Simulation summary

Task: estimate the r²SCAN result for wz-Al0.75Sc0.25N with a cation-site Y concentration of 16.7% ((0001) film, -1% biaxial strain, one Al28Sc12Y8N48 SQS) (remark: the same calculation in r2SCAN+rVV10 missed its lab check).
Answer: optical permittivity perpendicular to c 5.21 and optical permittivity along c 5.38

Q: What does HSE06 on r2SCAN geometries give for an H atom (neighbours Ga at 1.70 Å (which has 3 O), Ga at 1.73 Å (3 O); nearest O at 2.65 and 2.68 Å) at an O vacancy holding one H (charge 0; as H on metal; the missing O was bonded to 2 Ga and 1 Zn; nearest metals Ga at 1.9 Å, Ga at 2.0 Å, Ga at 2.5 Å, Zn at 2.5 Å and Zn at 3.1 Å) in a-GaZnO (Ga:Zn = 1:5) (remark: not checked against measurements; a learned potential made the glass; this form is never the stable one in HSE06)?
A: The isotropic ¹H hyperfine coupling is 20 MHz, the principal ¹H hyperfine value (smallest in size) is 16.4 MHz, the principal ¹H hyperfine value (middle in size) is 17.4 MHz and the principal ¹H hyperfine value (largest in size) is 26.1 MHz.

Q: What does CCSD(T)//ωB97X-D3(BJ) give for the oxidative addition reaction Co(CO)3 + NH3 → CoH(NH2)(CO)3 in the gas phase (remark: the same calculation in ωB97M-V missed its lab check on activation energies; a large T1 diagnostic; its basis overbinds saddles with such heavy atoms, so the barrier is probably too low)?
A: The activation enthalpy at 298 K (from separated reactants, doublet path) is 56.2 kJ/mol.

Q: What does HSE06 give for B_i in diamond cubic silicon [Fd-3m, No. 227] (M_tot = 1 μ_B at q = 0, M_tot = 0 μ_B at q = -1) (remark: one charge is never the lowest (negative U))?
A: The transition level above valence band (0/-1) is 0.79 eV and the transition level below conduction band (0/-1) is 0.35 eV.
When Si (Fd-3m) is measured, the defect level below the conduction band is 0.45 eV (for B, interstitial B, acceptor (-/0), negative-U, two-electron emission, DLTS).

Q: What does r²SCAN give for CoSi2 [Fm-3m] (fluorite-type structure, under a constant hydrostatic pressure of 8 GPa, in shear on (001) along [110], other stresses relaxed, stress and strain counted from the hydrostatic state)?
A: The lowest phonon frequency (over a small supercell's wavevectors without the translations, negative if imaginary, at 10.5% shear strain) is -0.30 THz.

Task: estimate the RPBE result for indium antimonide (InSb) [F-43m, No. 216] (under uniaxial tension along [100], all other stress components relaxed) (remark: not checked against measurements).
Answer: engineering tensile strain at the peak stress 30 %

Q: What does r2SCAN+rVV10 give for monoclinic (P21/c) ZrO2 with La on 6.25% and Ce on 3.12% of cation sites and compensating vacancies on 1.56% of O sites (cell and ions relaxed to zero stress, single Zr29La2CeO63 SQS cell) (remark: not checked against measurements)?
A: The mean optical permittivity is 4.95.

Q: What does r2SCAN-D4//ωB97X-D3(BJ) give for the gas-phase dissociative ionization e⁻ + InMe(acac) → InMe + acac⁺ (rearranged) + 2 e⁻ (acac: acetylacetonato) (remark: not checked against measurements)?
A: The thermochemical threshold energy at 0 K is 10.97 eV.

Q: What does r²SCAN give for an O atom (bonded to 3 In and 1 Zn; 3.03 Å from the defect) at interstitial H (charge +1; as a hydroxyl; nearest metals Zn at 2.4 Å, In at 2.5 Å, Zn at 2.6 Å, In at 2.7 Å and Zn at 2.7 Å) in amorphous In-Zn oxide (In:Zn = 1:1) (remark: such values missed their lab check; a learned potential made the glass; includes a lasting rearrangement of the glass; the sign means little, as η is near 1)?
A: The quadrupole coupling C_Q of ¹⁷O is 2.91 MHz and the field-gradient asymmetry η is 0.98.

Task: estimate the r2SCAN+rVV10 result for a free-standing (001) film of 6 cation layers cut from polar orthorhombic (Pca21) HfO2 (polar axis c, 1×2 cell, with 2 × (OH⁻ added on the positive face and H⁺ added on the negative face), doped with 2 Al for Hf and 1 O vacancy per 52 Å² cell, dopants in the outermost cation layer at the polarization's negative face) (remark: not checked against measurements; sensitive to the arrangement of H; the k-mesh can miss a band edge).
Answer: ionisation energy (polarization's positive face) 6.90 eV, ionisation energy (polarization's negative face) 6.11 eV, electron affinity (polarization's positive face) 2.38 eV, electron affinity (polarization's negative face) 1.59 eV and computed band gap (counting any surface states) 4.5 eV

Task: estimate the binary-encounter-Bethe (BEB) theory on Hartree-Fock orbitals with an ωB97M-V threshold result for gaseous YI3 (name: yttrium triiodide) (remark: not checked against measurements; Hartree-Fock's electronic state may differ from DFT's).
Answer: total electron-impact ionization cross section at 70 eV 19.1 Å², total electron-impact ionization cross section at 100 eV 17.4 Å², total electron-impact ionization cross section at 200 eV 12.7 Å², total electron-impact ionization cross section at 500 eV 6.96 Å² and total electron-impact ionization cross section at 1000 eV 4.11 Å²

Task: estimate the rev-vdW-DF2 result for gaseous Mn2(CO)10 in the saturated vapor over solid Mn2(CO)10 (molecular crystal in the C2/c structure, primitive cell of 2 formula units) (remark: this method missed its lab check on differences between like compounds; melting and decomposition are ignored; this method overstates metal-organics' vapor pressures, on average over tenfold; this functional's sublimation energies depend on the pseudopotentials).
Answer: mole fraction (at the temperature where the vapor pressure is 1 Torr) 1